Calculated properties

## tetragonal Cr₂O₅V (I4₁/amd)
r2SCAN+U results
E_form: -2.33 eV per atom

## tetragonal Ge₂LaMg₆ (P4/mmm)
DFT-r2SCAN results
E_form: -0.34 eV per atom

## monoclinic BRbSe₃Tl₂ (P2₁/m)
r2SCAN+rVV10 results
E_form: -0.63 eV per atom

## monoclinic CoPtTi₂ (P2/m)
DFT-r2SCAN results
E_form: -0.64 eV per atom

## Ho2Cu2O5 (Pna21)
r2SCAN+U results
E_form: -2.58 eV per atom

## Sr10Cu5W4MoO30 (I4/m)
r2SCAN+U results
E_form: -2.48 eV per atom

## monoclinic Cl₇NiRb₂ (C2/c)
r2SCAN+U+rVV10 results
E_form: -1.17 eV per atom

## monoclinic Bi₂CoO₅ (C2/c)
r2SCAN+U results
E_form: -1.14 eV per atom

## triclinic Cl₃INV (P1̄)
r2SCAN+U+rVV10 results
E_form: -0.63 eV per atom

## tetragonal Al₂InY₂ (P4/mbm)
DFT-r2SCAN results
E_form: -0.56 eV per atom

## monoclinic Li₄S₄U (C2/m)
DFT-r2SCAN results
E_form: -1.61 eV per atom

## monoclinic Cs₄O₃Pb (P2₁)
r2SCAN+rVV10 results
E_form: -1.36 eV per atom

## monoclinic AsGa₃Se₂Te (Cm)
r2SCAN+rVV10 results
E_form: -0.53 eV per atom

## orthorhombic EuO₄Se (Cmcm)
DFT-r2SCAN results
E_form: -1.74 eV per atom

## orthorhombic LiNaO₇P₂Zn (C222₁)
DFT-r2SCAN results
E_form: -2.37 eV per atom

## monoclinic AlGa₂Zn₈ (C2/m)
DFT-r2SCAN results
E_form: 0.05 eV per atom

## YCuAuSi2 (I-4m2)
DFT-r2SCAN results
E_form: -0.63 eV per atom

## monoclinic Ag₃Pd₆V (P2₁/m)
DFT-r2SCAN results
E_form: -0.14 eV per atom

## Fr4OBr2 (I4/mmm)
r2SCAN+rVV10 results
E_form: -1.56 eV per atom

## triclinic Ag₂Cl₈LaMn (P1̄)
r2SCAN+U+rVV10 results
E_form: -1.48 eV per atom

## tetragonal Co₂RuW (P4/mmm)
DFT-r2SCAN results
E_form: 0.10 eV per atom

## tetragonal In₄Mg₃Sc (I4/mmm)
DFT-r2SCAN results
E_form: -0.25 eV per atom

## orthorhombic Ir₂Ti (Cmmm)
DFT-r2SCAN results
E_form: -0.85 eV per atom

## tetragonal CrPtRhV (I4̄m2)
DFT-r2SCAN results
E_form: -0.42 eV per atom

## trigonal Ca₂N₂Sr (P3̄m1)
DFT-r2SCAN results
E_form: -0.82 eV per atom

## tetragonal F₄Mn (P4₂/mnm)
r2SCAN+U+rVV10 results
E_form: -2.40 eV per atom
expt.: F4Mn (phase not stated): formation enthalpy = -1108 kJ/mol (298 K)

## tetragonal Co₃In₂Zn (P4/mmm)
DFT-r2SCAN results
E_form: 0.16 eV per atom

## Na3SiH7 (C2/m)
DFT-r2SCAN results
E_form: -0.15 eV per atom

## rhombohedral Na₄Te₈UY₃ (R3̄m)
r2SCAN+rVV10 results
E_form: -1.47 eV per atom

## rhombohedral Br₈CsSbZn₂ (R3̄)
r2SCAN+rVV10 results
E_form: -1.06 eV per atom

## monoclinic C₁₇H₁₃NO₄ (P2₁)
r2SCAN+rVV10 results
E_form: -0.24 eV per atom

## C8H8K2O8Zn (C2/c)
r2SCAN+rVV10 results
E_form: -0.95 eV per atom